Computed values

According to r2SCAN+rVV10, Sc3Te4 in Cmmm, No. 65 (remark: metallic, and in good metals electrons carry most of the heat) has a Pugh's ductility index (B/G) of 1.50, a longitudinal wave speed cL of 4.28 km/s, a transverse sound velocity of 2.54 km/s, a mean sound velocity vm of 2.81 km/s, a Debye temperature TD of 276 K and a κ_min of 0.56 W/(m·K).

According to r²SCAN, KLi4AlO4 in P21/c has a Pugh's ductility index (B/G) of 1.61, a longitudinal wave speed cL of 7.21 km/s, a transverse sound velocity of 4.20 km/s, a mean sound velocity vm of 4.66 km/s, a Debye temperature TD of 626 K and a κ_min of 1.8 W/(m·K).